First-principles data

1. lautite (CuAsS) (space group Pnma), (010) surface, 3.8 Å film: rSCAN (remark: doubtful: it includes the strain energy of another functional's geometry) γ_surf 0.41 J/m^2
2. AlAs₆B₃In₂ (space group Cm): DFT-LDA cell volume per atom 18.8 A^3/atom
3. Ta9Co2S6 (space group P-62m): SevenNet-l3i5 (machine-learned potential) cell volume per atom 18.1 A^3/atom
4. HfTiSSe3 (space group P3m1), Cl substituting for Se (site 3 of 3), 1 in 12: r2SCAN+rVV10 DOS near EF (about ±0.4 eV) 0.220 states/eV per atom
5. Ag₂AlCu₂ (space group R3m): DFT (PBEsol) DOS near EF (about ±0.2 eV) 0.297 states/eV per atom
6. Ba₂HfO₆Zr (space group P4/mmm), Sc dopant on a Hf site (Sc_Hf), 1 out of 4: DFT (PBEsol) (remark: doubtful: the moment doesn't fit the electron count, so bands are partly filled on this k-mesh) total spin moment ms of the cell 0.618 μ_B, maximum spin magnetic moment on a single atom 0.049 μ_B
7. millerite (nickel sulphide) (space group R3m), neutral Ni-on-S antisite (Ni_S), 30-atom cell, Ni-rich growth conditions: DFT (PBE) (remark: doubtful: it includes the strain energy of another functional's geometry) E_f 1.20 eV
8. AlBP₂ (space group Pmc2₁): SCAN (remark: doubtful: it includes the strain energy of another functional's geometry) formation energy from the elements -0.39 eV per atom